Calculated properties

## Zn2AgLiF6 [No. 15]
DFT-r2SCAN results
electron density of states mass: 0.57 m_e
effective density of conduction states at 300 K: 1.1e+19 per cm³
distance to the next conduction band: 2.96 eV
hole density of states mass: 34 m_e
effective density of valence states at 300 K: 5e+21 per cm³
distance to the next valence band: 0.00 eV

## Pt5SnSb [P4/mmm]
DFT-r2SCAN results
volume: 18 Å³/atom

## PtAuInTe3 [Cmcm]
r2SCAN+rVV10 results
mean Bader charge (Pt): -0.41 e
mean Bader charge (Au): -0.41 e
mean Bader charge (In): 0.74 e
mean Bader charge (Te): 0.03 e

## Cu5CaSi2 [No. 71]
DFT-r2SCAN results
absorption of a small sphere in water (400 to 700 nm): 30 μm²/μm³
absorption of a small sphere in water (700 to 1350 nm): 4.6 μm²/μm³